First-principles data

Within PET-OMat-S (machine-learned potential), AlCo$_{4}$Mn$_{2}$Ge (P4/mmm) is found to have a formation energy of -0.33 eV per atom.
Within DFT-r2SCAN, MnRhCoAl (P-42m) is found to have a formation energy of -0.57 eV per atom.
Within DFT-PBEsol, AlCuCo$_{3}$Ti (Amm2) is found to have a formation energy of -0.21 eV per atom.
Mg$_{4}$Sb$_{2}$N (I4/mmm) was studied in PBEsol+D3(BJ) (remark: doubtful: it includes the strain energy of another functional's geometry), where its formation energy equals -0.56 eV per atom.
CuPt$_{5}$ (P-62m) was studied in SevenNet-l3i5 (machine-learned potential), where its formation energy equals -0.01 eV per atom.
Within DFT (LDA), Ta2W5 (R-3m) (remark: doubtful: it includes the strain energy of another functional's geometry) is found to have a formation energy of -0.09 eV per atom.
Al$_{3}$Co$_{2}$W (P4/mmm) was studied in SevenNet-0 (machine-learned potential) (remark: doubtful: it relaxed to a cell whose proportions differ from the given one's by over 8%), where its formation energy equals -0.48 eV per atom.
C$_{7}$H$_{5}$BrO$_{2}$ (P2$_{1}$) was studied in r²SCAN+D3(BJ), where its formation energy equals -0.25 eV per atom.